{"formula": "V2WSi3Ge3", "sg": "C2", "xc": "MACE-MPA-0 (machine-learned potential)", "compression modulus [GPa]": 200}
{"formula": "CaMgPd (001) surface", "sg": "Pnma", "case": "12.6 Å thin film", "xc": "r2SCAN meta-GGA", "vacuum work function [eV]": 2.81}
{"formula": "β-B2O3", "sg": "Cmc21", "case": "bromine at the oxygen position (3-fold site), on 1 of 18 sublattice sites", "xc": "TASK", "total magnetic moment per cell [Bohr magnetons]": 0.998, "maximum site-projected spin moment [Bohr magnetons]": 0.298}
{"formula": "La3NiIn5", "sg": "P31m", "case": "neutral vacancy on the indium sublattice (9-fold site), 27-atom supercell, elemental reference states", "xc": "rVV10", "remark": "doubtful: it includes the strain energy of another functional's geometry", "energy of formation [eV]": 0.98}
{"formula": "PdCuAl2", "sg": "Fm-3m", "case": "cobalt at the palladium position, on 1 of 8 sublattice sites", "xc": "DFT (PBEsol)", "D(E) averaged from about 0.4 eV below to about 0.4 eV above EF [states/eV per atom]": 0.239}
{"formula": "Ti4CuBi2", "sg": "I4/mcm", "xc": "HISS", "calculated band gap [eV]": 0.00}
{"formula": "Cd2HgO3 (010) surface", "sg": "Imm2", "case": "21.7 Å thin film", "xc": "r2SCAN meta-GGA", "average nearest-neighbor distance ⟨dNN⟩ [angstrom]": 2.178, "slab thickness between the outermost nuclei [angstrom]": 20.10, "min. internuclear distance [angstrom]": 2.081}
{"formula": "ordered GeS1.5Se0.5", "sg": "Cm", "case": "iodine at the selenium position, on 1 of 6 sublattice sites", "xc": "PBEsol+D3(BJ)", "remark": "doubtful: the moment doesn't fit the electron count, so bands are partly filled on this k-mesh", "total magnetic moment per cell [Bohr magnetons]": 0.790, "maximum site-projected spin moment [Bohr magnetons]": 0.169}
{"formula": "V4InC2Sb", "sg": "P-6m2", "xc": "PET-OMAD-S (machine-learned potential)", "min. optical phonon freq. at Γ (imag. as negative) [cm⁻¹]": 74.01}
{"formula": "Ti2ZrMoSe8", "sg": "C2/m", "xc": "HSE06 hybrid DFT", "D(E) averaged from about 0.4 eV below to about 0.4 eV above EF [states/eV per atom]": 0.187, "maximum site-projected spin moment [Bohr magnetons]": 1.761}
{"formula": "Mg7Sn", "sg": "I4/mmm", "xc": "HSE06 hybrid DFT", "remark": "doubtful: it includes the strain energy of another functional's geometry", "formation enthalpy [eV atom⁻¹]": -0.06}
{"formula": "Ba4In4AsP3", "sg": "Pm", "xc": "HSE06 hybrid DFT", "calculated band gap [eV]": 0.00}
{"formula": "TaMo2Si6", "sg": "C2/m", "case": "(100) surface, 5.9 Å film", "xc": "DFT (PBEsol)", "γ_surf [J/m²]": 2.62}
{"formula": "MnCu2Zn6 (100) surface", "sg": "C2/m", "case": "10.5 Å thin film", "xc": "r2SCAN meta-GGA", "remark": "not the ground state", "total magnetic moment per atom [Bohr magnetons per atom]": 0.42}
{"formula": "CeRh2Si2", "sg": "I4/mmm", "case": "silver at the rhodium position, on 1 of 10 sublattice sites", "xc": "DFT (PBEsol)", "total magnetic moment per cell [Bohr magnetons]": 1.113, "maximum site-projected spin moment [Bohr magnetons]": 0.225}
{"formula": "W2Mo8Cr (100) surface", "sg": "C2/m", "case": "7.6 Å thin film", "xc": "HSE12", "vacuum work function [eV]": 4.28}
{"formula": "In2Po5", "sg": "C2/m", "case": "sheet, 2 layers", "xc": "r²SCAN+D4", "directional harmonic mean hole mass ⟨1/mh*⟩⁻¹ [mₑ]": 0.414}
{"formula": "Ni5Al3", "sg": "Cmmm", "xc": "PBEsol+DMFT", "largest long-lived d-shell local moment in the paramagnetic state [Bohr magnetons]": 0.073, "highest instantaneous on-site magnetic moment of the d electrons [Bohr magnetons]": 0.989, "quasiparticle mass renormalization": 1.292}
{"formula": "ordered Rb0.5Li0.5Br", "sg": "P4/nmm", "xc": "DFT (PBEsol)", "electron band mass [mₑ]": 0.36}
{"formula": "Mg6GaO8", "sg": "Fm-3m", "case": "neutral Mg vacancy, 30-atom cell, from the pure elements", "xc": "r²SCAN-L", "remark": "doubtful: it includes the strain energy of another functional's geometry", "energy of formation [eV]": 8.92}
{"formula": "KCeSe4", "sg": "P4/nbm", "case": "(100) surface, 12.5 Å film", "xc": "HSE06 hybrid DFT", "remark": "doubtful: it includes the strain energy of another functional's geometry", "γ_surf [J/m²]": 0.46}
{"formula": "Mg2AgF5", "sg": "Cmcm", "case": "neutral interstitial oxygen atom, supercell of 48 atoms", "xc": "DFT (PBEsol)", "total magnetic moment per cell [Bohr magnetons]": 1.998, "maximum site-projected spin moment [Bohr magnetons]": 0.940}
{"formula": "Sr2Au2Ge3", "sg": "Cmcm", "xc": "r2SCAN meta-GGA", "D(E) averaged from about 0.4 eV below to about 0.4 eV above EF [states/eV per atom]": 0.310}
{"formula": "Cs2RbGaF6", "sg": "Fm-3m", "case": "neutral vacancy on the rubidium sublattice, supercell of 40 atoms", "xc": "r²SCAN+D3(BJ)", "total magnetic moment per cell [Bohr magnetons]": 1, "maximum site-projected spin moment [Bohr magnetons]": 0.065}
{"formula": "ThIn2PbTe4", "sg": "P2/m", "case": "antimony at the tellurium position (next to 3 In, 2 Pb and 1 Th), on 1 of 16 sublattice sites", "xc": "DFT (PBEsol)", "substitutional energy [eV]": 1.00}
{"formula": "Ti4SnBiN2", "sg": "P-6m2", "case": "Fe substituting for Bi, 1 in 4", "xc": "r2SCAN meta-GGA", "remark": "doubtful", "substitutional energy [eV]": -0.11}
{"formula": "Ag5In3", "sg": "P3m1", "case": "Pt substituting for Ag (site 3 of 5), 1 in 20", "xc": "r2SCAN meta-GGA", "remark": "doubtful", "substitutional energy [eV]": 0.06}
{"formula": "Zr4CN3 (110) surface", "sg": "P4/mmm", "case": "4.6 Å thin film", "xc": "HSEsol", "calculated band gap [eV]": 0.00}
{"formula": "delafossite CuGaO2", "case": "palladium at the copper position, Pd doping level: 7.69%", "xc": "r2SCAN meta-GGA", "lattice constant a [angstrom]": 2.963, "unit-cell edge length c [angstrom]": 17.25, "average of the 2 shortest interatomic distances from the doping site [angstrom]": 2.011, "relative change in volume per atom [%]": 0.406}
{"formula": "CaAsP2", "sg": "P-1", "xc": "rVV10", "calculated band gap [eV]": 0.44}
{"formula": "TaIrRhZn", "sg": "I-4m2", "case": "gallium at the zinc position, Ga doping level: 12.5%", "xc": "r2SCAN meta-GGA", "D(E) averaged from about 0.4 eV below to about 0.4 eV above EF [states/eV per atom]": 0.285}
{"formula": "Co2Ni3Si10", "sg": "Immm", "xc": "vdW-DF-cx", "remark": "doubtful: it includes the strain energy of another functional's geometry", "formation enthalpy [eV atom⁻¹]": -0.44}